{"formula": "BiNbO₄", "sg": "#15", "xc": "SCAN", "remark": "doubtful: it includes the strain energy of another functional's geometry", "formation enthalpy [eV/atom]": -2.20}
{"formula": "LiScO₂", "sg": "#141", "case": "using the LiAlO₂ cell parameters", "xc": "G0W0+BSE", "ground-state direct-exciton binding energy [eV]": 0.515, "E_X (lowest bright state) [eV]": 5.427, "index of refraction at 589 nm (excitons included)": 2.026}